Al2 Ga1 In1 P4 [R3m]; HSE12s; computed E<sub>g</sub> 1.79 eV
Co1 Ni3 Si8 [Pm-3m], uniaxial strain ∥ [110]: -0.75%; HISS; computed E<sub>g</sub> 0.00 eV
ordered In<sub>0.5</sub>Al<sub>0.5</sub>N [R3m], biaxial ε<sub>∥</sub> = +1.5%, (10-10) plane; GW (G0W0@PBE); computed E<sub>g</sub> 1.50 eV [experimental value: In0.5Al0.5N (alloy, wurtzite, P63mc): optical gap 2.56 eV (film, sputtered on sapphire, degenerate n-type 10^20-10^21 cm-3, Burstein-Moss shifted)]
SiGe [P4322]; HSE; computed E<sub>g</sub> 0.97 eV [experimental value: Si0.5Ge0.5 (alloy, amorphous): optical gap 1.43 eV (film, hydrogenated a-Si,Ge:H, about 50 at.% Ge, magnetron sputtered, Tauc plot)]
Cu2 Hg1 S4 Si1 [I-42m]; DFT-LDA; computed E<sub>g</sub> 0.41 eV
Cs1 S3 Si1 [P-1], cell parameters taken from CsSiSe<sub>3</sub>; HSE; computed E<sub>g</sub> 3.59 eV
ordered Zr<sub>0.25</sub>Ti<sub>0.75</sub>S<sub>2</sub> [R-3m]; GFN1-xTB (tight binding); computed E<sub>g</sub> 0.26 eV
ordered Mg<sub>0.8</sub>Zn<sub>0.2</sub>O [C2/m]; HSE; computed E<sub>g</sub> 5.40 eV